* Rb4BeP2 [C2/m]: r²SCAN+rVV10 mass density 3.06 g/cc, E$_{coh}$ per atom 2.48 eV atom⁻¹
* NaTlSe2 [I-42d]: r²SCAN+rVV10 mass density 5.20 g/cc, formation energy with respect to competing phases 32 meV per atom, E$_{coh}$ per atom 2.88 eV atom⁻¹
* monoclinic MgO$_6$W [C2]: r²SCAN mass density 3.22 g/cc, formation energy with respect to competing phases 390 meV per atom, E$_{coh}$ per atom 4.95 eV atom⁻¹
* Eu2AlO3N [I4mm]: r²SCAN mass density 7.80 g/cc, E$_{coh}$ per atom 5.72 eV atom⁻¹, DOS at the Fermi level 0.60 per eV per atom
* triclinic selenium oxydibromide [P-1]: r²SCAN+D4 mass density 3.73 g/cc, formation energy with respect to competing phases 32 meV per atom; vs measured: SeOBr2 (phase not stated): density = 3.5 g/cm³
* MgCr2S4 [Fd-3m]: GGA-PBE mass density 3.21 g/cc, formation energy with respect to competing phases 3 meV per atom, E$_{coh}$ per atom 4.07 eV atom⁻¹
* Cs3Mo2I9 [R3m]: r²SCAN+rVV10 mass density 5.06 g/cc, formation energy with respect to competing phases 11 meV per atom, E$_{coh}$ per atom 2.97 eV atom⁻¹
* monoclinic C$_4$F$_3$Ge [P2], spin-paired calculation: r²SCAN+rVV10 mass density 3.09 g/cc, E$_{coh}$ per atom 5.87 eV atom⁻¹, DOS at the Fermi level 0.00 per eV per atom
* orthorhombic F$_4$RbSc [Cmc2$_1$]: r²SCAN mass density 3.29 g/cc, formation energy with respect to competing phases 18 meV per atom, E$_{coh}$ per atom 5.26 eV atom⁻¹
* tetragonal LuTe$_2$Zr$_2$ [I4mm]: GGA-PBE mass density 7.17 g/cc, formation energy with respect to competing phases 130 meV per atom, E$_{coh}$ per atom 5.01 eV atom⁻¹, DOS at the Fermi level 0.31 per eV per atom
* orthorhombic CuKMnSe$_2$ [Cccm]: r²SCAN+rVV10 mass density 4.71 g/cc, formation energy with respect to competing phases 8 meV per atom, E$_{coh}$ per atom 3.72 eV atom⁻¹
* tetragonal Ba$_3$Fe$_3$O$_7$ [P4/mmm]: r²SCAN+U mass density 5.98 g/cc
* Sc5Sb3 [P63/mcm]: GGA-PBEsol mass density 5.55 g/cc, DOS at the Fermi level 0.89 per eV per atom
* rhombohedral C$_2$Cr$_3$N [R-3m]: GGA-PBE mass density 6.52 g/cc, formation energy with respect to competing phases 89 meV per atom, E$_{coh}$ per atom 5.72 eV atom⁻¹, DOS at the Fermi level 0.30 per eV per atom
* monoclinic CoCsO$_2$ [C2]: r²SCAN+U mass density 4.91 g/cc, formation energy with respect to competing phases 119 meV per atom
* rhombohedral NaS$_2$Sc [R-3m]: r²SCAN+rVV10 mass density 2.76 g/cc, E$_{coh}$ per atom 4.91 eV atom⁻¹
* tetragonal CoF$_6$MgMn [P4$_2$nm]: r²SCAN+U mass density 3.91 g/cc, formation energy with respect to competing phases 6 meV per atom
* orthorhombic Cs$_2$NaS$_4$V [Fddd]: r²SCAN+rVV10 mass density 2.96 g/cc, formation energy with respect to competing phases 47 meV per atom, E$_{coh}$ per atom 3.84 eV atom⁻¹
* tetragonal uranium disilicide [I4$_1$/amd]: r²SCAN mass density 8.71 g/cc, E$_{coh}$ per atom 5.35 eV atom⁻¹, DOS at the Fermi level 0.68 per eV per atom; vs measured: density = 8.98 g/cm³ (α (θ), tetragonal)
* tetragonal Rh$_7$Sc$_4$Si$_6$ [I4/mmm]: r²SCAN mass density 6.62 g/cc, formation energy with respect to competing phases 69 meV per atom, E$_{coh}$ per atom 5.88 eV atom⁻¹, DOS at the Fermi level 0.44 per eV per atom
* orthorhombic Ir$_6$Mn$_6$Tc [Immm]: r²SCAN mass density 14.65 g/cc, formation energy with respect to competing phases 41 meV per atom, E$_{coh}$ per atom 5.66 eV atom⁻¹, DOS at the Fermi level 0.57 per eV per atom
* monoclinic FLiO$_5$V$_2$ [Cm]: r²SCAN+U mass density 3.40 g/cc, formation energy with respect to competing phases 35 meV per atom
* orthorhombic EuLiO$_2$ [Pnma]: r²SCAN mass density 6.04 g/cc, formation energy with respect to competing phases 15 meV per atom, E$_{coh}$ per atom 5.05 eV atom⁻¹
* hexagonal Cs$_2$O$_9$Te$_3$Ti [P6$_3$/m]: r²SCAN mass density 4.51 g/cc, formation energy with respect to competing phases 32 meV per atom, E$_{coh}$ per atom 4.30 eV atom⁻¹